crystal & space group & case & functional & result \\
\hline
Sr$_{2}$Ru$_{2}$NiIrAs$_{4}$ & C222 & -1.2% biaxial strain parallel to (010) & PET-OMat-S (machine-learned potential) & lowest Γ-point phonon frequency excluding acoustic modes (imaginary reported as negative) 11.19 cm^-1 \\
Ni2SiO4 & Fd-3m & +1.6% biaxial strain in the (110) plane, other dimensions held & GGA-PBEsol & lowest Γ-point phonon frequency excluding acoustic modes (imaginary reported as negative) 151.1 cm^-1 \\
BiSb$_{3}$SeTe$_{5}$ & Pm & - & rVV10 & lowest Γ-point phonon frequency excluding acoustic modes (imaginary reported as negative) 36.98 cm^-1 \\
alpha′-Ag3In & Pm-3m & +3.38% shear strain between [001] and [110] & DFT-LDA & lowest Γ-point phonon frequency excluding acoustic modes (imaginary reported as negative) 98.22 cm^-1 \\
BaSrBiVO$_{6}$ & R3 & - & GGA-PBEsol & lowest Γ-point phonon frequency excluding acoustic modes (imaginary reported as negative) 99.61 cm^-1; mean electronic dielectric constant ε$_{∞}$ 6.624; orientationally averaged refractive index in the long-wavelength limit 2.574 \\
Ta$_{4}$C & I4$_{1}$/amd & - & GGA-PBEsol & lowest Γ-point phonon frequency excluding acoustic modes (imaginary reported as negative) 29.42 cm^-1 \\
MgAgZn & Imma & - & HSE & lowest Γ-point phonon frequency excluding acoustic modes (imaginary reported as negative) 37.74 cm^-1 \\
ZnCd$_{4}$SSe$_{4}$ & Imm2 & [100]–[010] shear strain: +3% & GGA-PBEsol & lowest Γ-point phonon frequency excluding acoustic modes (imaginary reported as negative) 33.77 cm^-1 \\
TeO2 & Pmc21 & - & HSE06+D3(BJ) & lowest Γ-point phonon frequency excluding acoustic modes (imaginary reported as negative) -46.19 cm^-1 \\
RhNi$_{2}$Sn & P4/mmm & - & HSE & lowest Γ-point phonon frequency excluding acoustic modes (imaginary reported as negative) 133.2 cm^-1 \\
orthorhombic Bi$_{2}$SiO$_{5}$ & Cmc2$_{1}$ & -0.5% biaxial strain parallel to (100) & GGA-PBEsol & lowest Γ-point phonon frequency excluding acoustic modes (imaginary reported as negative) 60.04 cm^-1; mean electronic dielectric constant ε$_{∞}$ 5.027; orientationally averaged refractive index in the long-wavelength limit 2.242 \\
In$_{3}$Ga$_{2}$P$_{4}$Sb & Cm & [100]–[010] shear strain: +1.5% & GGA-PBEsol & lowest Γ-point phonon frequency excluding acoustic modes (imaginary reported as negative) 53.73 cm^-1 \\
BaOsO$_{3}$ & Pm$\bar{3}$m & 4 GPa & GGA-PBEsol & lowest Γ-point phonon frequency excluding acoustic modes (imaginary reported as negative) 125.5 cm^-1 \\
Zr$_{2}$AuGa & Cmmm & - & r²SCAN & lowest Γ-point phonon frequency excluding acoustic modes (imaginary reported as negative) 51.02 cm^-1 \\
Al$_{2}$BAs$_{3}$ & I$\bar{4}$m2 & using the Al$_{2}$BP$_{3}$ cell parameters & GGA-PBEsol & lowest Γ-point phonon frequency excluding acoustic modes (imaginary reported as negative) 43.83 cm^-1 \\
T′-La$_{2}$PdO$_{4}$ & - & using the La$_{2}$CuO$_{4}$ cell parameters & r²SCAN & lowest Γ-point phonon frequency excluding acoustic modes (imaginary reported as negative) -113.0 cm^-1 \\
Ti$_{3}$Ag & Pm$\bar{3}$n & -3% biaxial strain in (001), no Poisson relaxation & HSE & lowest Γ-point phonon frequency excluding acoustic modes (imaginary reported as negative) 131.0 cm^-1 \\
GdFe$_{2}$ & F$\bar{4}$3m & - & MACE-MPA-0 (machine-learned potential) & lowest Γ-point phonon frequency excluding acoustic modes (imaginary reported as negative) 120.2 cm^-1 \\
CaSbNO$_{2}$ & Ima2 & - & GGA-PBEsol & lowest Γ-point phonon frequency excluding acoustic modes (imaginary reported as negative) -167.5 cm^-1 \\
YAgSn$_{2}$S$_{4}$ & P2/m & - & r²SCAN & lowest Γ-point phonon frequency excluding acoustic modes (imaginary reported as negative) -50.83 cm^-1 \\
TiS & P6$_{3}$/mmc & [11$\bar{2}$0]–[1$\bar{1}$00] shear strain: +4.5% & vdW-DF2 & lowest Γ-point phonon frequency excluding acoustic modes (imaginary reported as negative) 200.8 cm^-1 \\
Pd$_{2}$CuSn & I4/mmm & -4.5% biaxial strain in (010), no Poisson relaxation & HSE & lowest Γ-point phonon frequency excluding acoustic modes (imaginary reported as negative) 125.6 cm^-1 \\
RbYS$_{2}$ & P6$_{3}$/mmc & +2.25% biaxial strain parallel to (10$\bar{1}$0) & GGA-PBEsol & lowest Γ-point phonon frequency excluding acoustic modes (imaginary reported as negative) 42.32 cm^-1 \\
MgCN$_{2}$ & P6$_{3}$/mmc & 4.5 GPa & GGA-PBEsol & lowest Γ-point phonon frequency excluding acoustic modes (imaginary reported as negative) -34.05 cm^-1 \\